First-principles data

| Compound | Case | Theory | Remark | Result |
|---|---|---|---|---|
| amorphous mixed oxide of indium, gallium and zinc in the atomic proportions 2:1:1 | O atom (bonded to 2 In and 1 Ga at 1.97 to 2.07 Å), non-defective cell, melt-quench realization 1 | r2SCAN | such values missed their lab check; a learned potential made the glass | C_Q (e²qQ/h) of ¹⁷O 4.16 MHz; asymmetry parameter η of the electric field gradient tensor 0.31 |
| amorphous In-Ga-Zn oxide (In:Ga:Zn = 4:2:3) | O atom (bonded to 2 In and 2 Zn; 3.24 Å from the defect) at an O vacancy holding one H (charge -1; as H on metal; the missing O was bonded to 2 In and 2 Zn; nearest metals In at 2.1 Å, Zn at 2.2 Å, Zn at 2.3 Å, In at 2.4 Å and In at 2.8 Å) | LAK on r²SCAN geometries | such values missed their lab check; a learned potential made the glass; it may ionize in a larger cell; metals trap two of the electrons, and in HSE06 such forms are almost never as stable as charge +1 | C_Q (e²qQ/h) of ¹⁷O -1.48 MHz |
| amorphous InGaZnO4 (cooled at 270 K/ps) | O atom (bonded to 2 Ga and 2 Zn; 3.07 Å from the defect) at an O vacancy holding two H (charge 0; as two H on metals; the missing O was bonded to 3 Zn; nearest metals Zn at 1.6 Å, Zn at 2.1 Å, Zn at 2.3 Å, Zn at 3.1 Å and In at 3.7 Å) | r2SCAN | such values missed their lab check; a learned potential made the glass | C_Q (e²qQ/h) of ¹⁷O 3.59 MHz; asymmetry parameter η of the electric field gradient tensor 0.64 |
| amorphous mixed oxide of indium, gallium and zinc in the atomic proportions 10:1:1 | O atom (bonded to 2 In and 1 Ga at 1.92 to 2.13 Å), non-defective cell, melt-quench realization 2 | HSE06 on r²SCAN geometries | such values missed their lab check; a learned potential made the glass | C_Q (e²qQ/h) of ¹⁷O 5.17 MHz |
| amorphous oxide of In and Ga in the atomic ratio 2:1 | O atom (bonded to 3 In and 1 Ga; 3.29 Å from the defect) at interstitial H (charge -1; as a hydroxyl; nearest metals Ga at 2.3 Å, In at 2.6 Å, Ga at 2.7 Å, In at 3.0 Å and Ga at 3.5 Å) | r2SCAN | such values missed their lab check; a learned potential made the glass; it may ionize in a larger cell; metals trap two of the electrons, and in HSE06 such forms are almost never as stable as charge +1; includes a lasting rearrangement of the glass | C_Q (e²qQ/h) of ¹⁷O 3.13 MHz; asymmetry parameter η of the electric field gradient tensor 0.85 |
| amorphous mixed oxide of indium, gallium and zinc in the atomic proportions 3:1:2 | O atom (bonded to 3 In and 1 Zn at 2.00 to 2.38 Å), non-defective cell, melt-quench realization 3 | HSE06 on r²SCAN geometries | such values missed their lab check; a learned potential made the glass | C_Q (e²qQ/h) of ¹⁷O -2.90 MHz |
| amorphous In-Zn oxide (In:Zn = 1:3) | O atom (bonded to 1 In and 4 Zn; 2.92 Å from the defect) at an O vacancy holding two H (charge 0; as two H on metals; the missing O was bonded to 1 In and 3 Zn; nearest metals Zn at 2.1 Å, Zn at 2.1 Å, Zn at 2.3 Å, In at 2.3 Å and Zn at 3.2 Å) | r2SCAN | such values missed their lab check; a learned potential made the glass | C_Q (e²qQ/h) of ¹⁷O 1.54 MHz; asymmetry parameter η of the electric field gradient tensor 0.40 |
| amorphous In-Zn oxide (In:Zn = 1:5) | O atom (bonded to 1 In and 3 Zn; 3.29 Å from the defect) at an O vacancy (charge 0; the missing O was bonded to 4 Zn; nearest metals Zn at 1.5 Å, Zn at 1.8 Å, Zn at 2.0 Å, Zn at 2.4 Å and Zn at 3.2 Å) | r2SCAN | such values missed their lab check; a learned potential made the glass | C_Q (e²qQ/h) of ¹⁷O -2.86 MHz; asymmetry parameter η of the electric field gradient tensor 0.84 |
| amorphous mixed oxide of indium, gallium and zinc in the atomic proportions 3:1:1 | O atom (bonded to 1 In and 3 Zn; 3.18 Å from the defect) at an O vacancy (charge 0; the missing O was bonded to 3 In; nearest metals In at 1.7 Å, In at 2.0 Å, In at 2.6 Å, Zn at 3.3 Å and In at 3.6 Å) | LAK on r²SCAN geometries | such values missed their lab check; a learned potential made the glass | C_Q (e²qQ/h) of ¹⁷O -3.27 MHz |
| amorphous mixed oxide of indium, gallium and zinc in the atomic proportions 1:2:1 | O atom (bonded to 1 In and 2 Ga; 3.03 Å from the defect) at an O vacancy holding one H (charge +1; as H on metal; the missing O was bonded to 1 In and 2 Ga; nearest metals Ga at 1.8 Å, In at 1.9 Å, Ga at 2.2 Å, Ga at 3.6 Å and Ga at 3.7 Å) | HSE06 on r²SCAN geometries | such values missed their lab check; a learned potential made the glass; includes a lasting rearrangement of the glass | C_Q (e²qQ/h) of ¹⁷O 5.18 MHz |
| amorphous In-Ga oxide (In:Ga = 3:1) | O atom (bonded to 4 In; 3.80 Å from the defect) at interstitial H (charge +1; as a hydroxyl; nearest metals In at 2.7 Å, In at 2.8 Å, In at 2.8 Å, Ga at 3.0 Å and In at 3.2 Å) | r2SCAN | such values missed their lab check; a learned potential made the glass; includes a lasting rearrangement of the glass | C_Q (e²qQ/h) of ¹⁷O 2.27 MHz; asymmetry parameter η of the electric field gradient tensor 0.27 |
| amorphous mixed oxide of indium, gallium and zinc in the atomic proportions 1:4:1 | O atom (bonded to 1 In, 1 Ga and 1 Zn; 2.76 Å from the defect) at an O vacancy holding two H (charge +2; as one H on metal and a hydroxyl; the missing O was bonded to 3 Ga; nearest metals Ga at 1.8 Å, Ga at 2.4 Å, Ga at 2.8 Å, Ga at 2.9 Å and Ga at 3.1 Å) | HSE06 on r²SCAN geometries | such values missed their lab check; a learned potential made the glass | C_Q (e²qQ/h) of ¹⁷O 5.85 MHz |